Simulation summary

Calculations on Cu2AlBS4 (space group P1) with HSE yield a median energy of the optical transitions of 7.261 eV and an energy relative to the I-4 order of 72.46 meV/atom.